Simulation summary

Task: estimate the r²SCAN result for (100) cleavage through a layer of substitutional B on N sites in TiN (Fm-3m) (B coverage 2.79 nm⁻², i.e. 1 per 4 surface primitive cells, neutral supercell, 2.12 Å interplanar spacing at the cut, both fracture faces terminated by Ti and N) (remark: not checked against measurements).
Answer: rigid ΔW_sep per B atom (doped minus pure crystal) 0.14 eV, σ_max of the rigid traction–separation curve 31.4 GPa and relative change in cohesive strength (peak traction) vs. the pure crystal -1.9 %